DFT results

InSe, sheet, two layers, parallel, Se over a hollow; PBE+D4; CBM depth below vacuum 4.61 eV
Bi₂Te₃, nanosheet; HSEsol; CBM depth below vacuum 4.36 eV
GaSe, nanosheet, parallel-stacked bilayer with Se in the hollow position; r2SCAN+D3(BJ); CBM depth below vacuum 3.78 eV
InGaTe2, sheet, two layers, parallel, Te over Ga; PBE+D3(BJ) (remark: doubtful); CBM depth below vacuum 4.04 eV
Y₂Te₂Se, nanosheet, bilayer, 180° twist, Te on top of Te; HSE06; CBM depth below vacuum 4.99 eV
GaS, sheet, two layers, parallel, S over S; MS2; CBM depth below vacuum 3.85 eV
WSSe, nanosheet, two monolayers in the same orientation, selenium above sulfur; LDA+SOC (remark: doubtful); CBM depth below vacuum 5.01 eV
Ga₂SeS, nanosheet, double layer, 180° relative rotation, S facing a hollow of the other layer; HSE06@PBE (remark: doubtful); CBM depth below vacuum 3.38 eV
ZrS₂, nanosheet, 180°-twisted bilayer with S directly above non-interfacial S; r2SCAN; CBM depth below vacuum 5.32 eV
MoTe2, sheet, two layers, parallel, Te over Te; HSE06@PBE; CBM depth below vacuum 3.43 eV
HfSSe, nanosheet, two monolayers in the same orientation, sulfur above selenium; PBE+D3(BJ) (remark: doubtful); CBM depth below vacuum 5.11 eV
SbBiSeTe₂, nanosheet, bilayer, parallel stacking, Te over Te; PBEsol+D3 (remark: doubtful); CBM depth below vacuum 4.42 eV
Bi₂SeTe₂, nanosheet, bilayer, parallel stacking, Te over Te; HSEsol (remark: doubtful); CBM depth below vacuum 5.26 eV
WTe₂, nanosheet, two monolayers in the same orientation, tellurium above tungsten; SCAN (remark: doubtful); CBM depth below vacuum 3.66 eV
WSeTe, nanosheet, bilayer, one layer rotated by 180°, Te directly above Se; rVV10 (remark: doubtful); CBM depth below vacuum 4.64 eV
InGaSSe, sheet; PBEsol+D3; CBM depth below vacuum 4.39 eV